[LDA] Lu2TaNbSe8 (space group C2): calculated electronic band gap = 0.00 eV
[LDA] Li2ZnBr2Cl2 (space group Cmm2): electron effective mass = 0.35 mₑ
[optB86b-vdW] Au2Zn (space group I4/mmm): density of states within about 0.2 eV of the Fermi energy = 0.255 states/eV per atom, ⟨vF⟩ = 11.83 10⁵ m/s
[Hartree-Fock] AgNaCdSiS4 (space group I-4), on the lattice of AgCuCdSiS4 (remark: doubtful: it relaxed to a cell whose proportions differ from the given one's by over 8%): frequency of the lowest Γ-point optical mode (negative values denote imaginary frequencies) = 51.33 cm^-1
[PBEsol] monoclinic nickel diphosphide, +3% biaxial strain in the (010) plane: frequency of the lowest Γ-point optical mode (negative values denote imaginary frequencies) = 99.38 cm^-1
[PBEsol] CaCdHgF6 (space group Imm2): ΘD (elastic) = 299.5 K
[r²SCAN] KNaZr2O6 (space group Cm) (remark: doubtful: two programs disagree under PBEsol): harmonic mean of the directional hole effective masses = 6.187 mₑ
[LDA] YZnSn2 (space group P4/nmm), +1% biaxial strain in the (001) plane: mean atomic volume = 22.0 Å^3/atom
[vdW-DF3-opt1] Nb2WMo3 (space group Cmm2): mean atomic volume = 16.2 Å^3/atom
[HSE06+D3(BJ)] TiPt2S6 (space group C2/m): formation energy per atom = -0.83 eV/atom
[vdW-DF3-opt1] CaHfIrAl (space group F-43m): formation energy per atom = -0.50 eV/atom
[PBEsol] MoPt3 (space group Pmmn): frequency of the lowest Γ-point optical mode (negative values denote imaginary frequencies) = 90.09 cm^-1
[HSE06] Cd6SeS3Te2 (space group C2): calculated electronic band gap = 1.39 eV
[PET-OMat-S (machine-learned potential)] Nd2PtCu (space group Amm2) (remark: without LO-TO splitting): top zone-centre optical mode = 142 cm^-1
[PET-OMAD-S (machine-learned potential)] LuNaSSe (space group R-3m): elastic constant C11 = 65.59 GPa, elastic constant C12 = 58.31 GPa, elastic constant C13 = 32.60 GPa, elastic constant C33 = 58.14 GPa, elastic constant C44 = 23.55 GPa
[LDA] NaCuC2 (space group P4/mmm), +0.5% uniaxial strain along [100]: calculated minimum vertical band gap = 1.099 eV